Simulation summary

[r²SCAN+rVV10] SrMn2P2 (space group P-3m1, No. 164): largest atomic moment = 3.85 μB, magnetisation = 0.00 T, lead of parallel spins over the best other order = -388 meV per magnetic atom